Computed values

We ran r2SCAN on orthorhombic molybdenum hemicarbide (space group Pnnm, no. 58) and found that its E_form is -0.13 eV per atom. When Mo2C (phase not stated) is measured, the formation enthalpy is -10.9 kcal/mol (298 K).

We ran r2SCAN+rVV10 on AlPSe (space group C2/m) and found that its E_form is -0.58 eV per atom.